{"formula": "BaLaZr2O6", "sg": "P4/mmm", "xc": "r2SCAN meta-GGA", "density [g/cc]": 6.316, "mean NN distance [angstrom]": 2.246, "unit-cell edge length a [angstrom]": 4.180, "lattice parameter c [angstrom]": 8.346, "average Zr-site bond length (6 nearest neighbors) [angstrom]": 2.091}